Within r2SCAN+rVV10, neutral interstitial Ba (Ba(i)) in BaScV2O8 in P-3m1 (36-site supercell, all Δμ = 0 relative to the elemental phases) is found to have a formation enthalpy of -10.11 eV.
Within HSE06, the (10-11) face of RuIr4 in R-3m (film thickness 4.7 Å) is found to have a DOS near EF (about ±0.2 eV) of 0.950 states/eV per atom.
A Be atom occupying a Bi lattice site (Be(Bi)) (3-fold site) in pilsenite (Bi4Te3) in R-3m (on 1 of 16 sublattice sites) was studied in optB88-vdW (remark: doubtful: it includes the strain energy of another functional's geometry), where its substitution energy E_sub equals 1.85 eV.
Within LDA, Ga2PAs in P4/mmm is found to have a DOS near EF (about ±0.4 eV) of 0.485 states/eV per atom.
A Sn atom occupying an As lattice site (Sn(As)) (site 2 of 2) in Ga2AsSb in P1 (on 1 of 8 sublattice sites) was studied in PBEsol, where its substitution energy E_sub equals 1.04 eV.
Within PBEsol, Co2Pd2Ni3 in Imm2 is found to have a K0 of 219 GPa.
Within LDA, Nb2Ni in I4/mcm (remark: doubtful: it includes the strain energy of another functional's geometry) is found to have a ΔEf of -0.16 eV atom⁻¹.
Co substituting for Si in NiSi in Pmmn (12.5% Co) was studied in OFR2, where its DOS near EF (about ±0.4 eV) equals 0.367 states/eV per atom, its spin polarization near EF equals -5.77 %, its total spin magnetic moment of the cell equals 1.501 Bohr magnetons and its maximum local spin moment equals 1.079 Bohr magnetons.
Within r2SCAN, the (10-10) surface of TiNi2Si6 in P-3m1 (6.4 Å film) is found to have an average nearest-neighbor distance of 2.316 Å, a slab thickness between the outermost nuclei of 5.280 Å and a minimum nearest-neighbour distance of 2.214 Å.
Within PBEsol, an In atom occupying a Sn lattice site (In(Sn)) (6-fold site) in CaSn2 in R-3m (on 1 of 16 sublattice sites) is found to have a DOS near EF (about ±0.4 eV) of 0.153 states/eV per atom.
Within r2SCAN, HfNiGe in F-43m is found to have a cell volume per atom of 16.4 Å3/atom.
Within PBEsol, Na2ZnSnS4 in I-42m is found to have an elastic stiffness c33 of 69.58 GPa, an elastic stiffness c44 of 2.77 GPa, a highest zone-center phonon frequency of the computed cell of 337.7 cm^-1 and a Poisson's ratio (Hill) of 0.408.
The (001) face of Pd2InSb in P21/c (film thickness 12.3 Å) was studied in PBEsol, where its average nearest-neighbor distance equals 2.642 Å, its slab thickness between the outermost nuclei equals 11.29 Å and its minimum nearest-neighbour distance equals 2.555 Å.
Within r2SCAN, S substituting for O in KZn2BO3Br2 in R32 (1 in 12) is found to have a substitution energy E_sub of 2.88 eV.
Within mBEEF, Ta5Nb2MoC8 in C2/m is found to have a DOS near EF (about ±0.4 eV) of 0.325 states/eV per atom.
The (11-20) face of NaLiBe2P2 in P-3m1 (film thickness 5.5 Å) was studied in PBEsol+D3(BJ) (remark: doubtful: it includes the strain energy of another functional's geometry), where its surface formation energy equals 1.38 J/m2.
Within LDA, a Ni atom occupying a Co lattice site (Ni(Co)) in FeCoB2 in Amm2 (with 25% nickel and +2% equibiaxial strain parallel to (100) in the ordered crystal's frame) is found to have a DOS near EF (about ±0.4 eV) of 0.605 states/eV per atom, a spin polarization near EF of -21.58 %, a total spin magnetic moment of the cell of 3.501 Bohr magnetons and a maximum local spin moment of 1.109 Bohr magnetons.
Within r2SCAN, a Hf atom occupying a Zr lattice site (Hf(Zr)) in Sr2ZrAlO6 in Fm-3m (on 1 of 4 sublattice sites) is found to have an a of 7.925 Å, a mean distance between the dopant and its 6 nearest neighbours of 2.060 Å and a ΔV/V (per-atom volumes) of -0.244 %.
Within PBEsol+DMFT, IrPdZnSn in I-4m2 is found to have a max. long-lived d moment (PM state) of 0.014 Bohr magnetons, a largest instantaneous d-shell moment m_inst of 0.666 Bohr magnetons and a quasiparticle mass enhancement factor m*/mb of 1.006.
Within MACE-MPA-0 (machine-learned potential), the (11-20) face of HfZr2TiN4 in P-6m2 (film thickness 7.7 Å) is found to have a surface formation energy of 2.20 J/m2.
Within PBEsol, the (10-11) face of Mn3Ge in P63/mmc (film thickness 12.0 Å) (remark: doubtful) is found to have a work function φ of 3.87 eV.
Within PBEsol, a Na atom occupying a Li lattice site (Na(Li)) (site 2 of 2) in Cs2Li3GaO4 in Ibam (on 1 of 12 sublattice sites) is found to have a calculated max. energy gap near EF of 3.794 eV and a calculated energy gap between occupied and unoccupied states of 3.794 eV.
Within HSE06, S substituting for Br (2-fold site) in TlPbBr3 in Cmcm (1 in 18) is found to have an a of 4.419 Å, a unit cell dimension b of 14.68 Å, a c lattice constant of 11.22 Å, a mean distance between the dopant and its 2 nearest neighbours of 2.718 Å and a ΔV/V (per-atom volumes) of 0.343 %.
Within rev-vdW-DF2, La2Ir3AgSb4 in P-4m2 is found to have a DOS near EF (about ±0.4 eV) of 0.477 states/eV per atom.
Sn2Ge4TeS5 in Pm was studied in HSE06, where its calculated electronic band gap equals 0.36 eV.
Within r2SCAN, ThPtAl in P-62m is found to have a DOS near EF (about ±0.2 eV) of 0.401 states/eV per atom.
CuAgCdGeS2Se2 in C2 was studied in HSE06, where its mixing energy relative to Cu2CdGeS2Se2 and Ag2CdGeS2Se2 in the Fmm2 structure equals 3.206 meV per atom.
Within HSE06, a neutral Ti-on-Al antisite (Ti(Al)) (site 1 of 3) in Sc4TiAl3 in P4/mmm (32-atom simulation cell) is found to have a DOS near EF (about ±0.4 eV) of 0.437 states/eV per atom, a spin polarization near EF of -18.50 %, a total spin magnetic moment of the cell of 15.24 Bohr magnetons and a maximum local spin moment of 2.038 Bohr magnetons.
Within PBEsol, the (100) face of Fe7Ir in I4/mmm (film thickness 6.0 Å) is found to have a work function φ of 5.04 eV.
The (010) face of zinc telluride (ZnTe) in Pmmn (film thickness 13.2 Å) was studied in HSEsol, where its VBM depth below vacuum equals 5.58 eV. Experiment gives ZnTe (F-43m) an ionisation energy of 5.79 eV.
Within r2SCAN, a W atom occupying a Nb lattice site (W(Nb)) in cesium hexachloroniobate(V) (CsNbCl6) in R-3m (on 1 of 4 sublattice sites) is found to have an a of 6.911 Å, a c lattice constant of 18.83 Å, a mean distance between the dopant and its 6 nearest neighbours of 2.332 Å and a ΔV/V (per-atom volumes) of -0.572 %.
Within Stillinger-Weber (force field), Cd3Zn3S4Se2 in C2 is found to have a K0 of 69 GPa.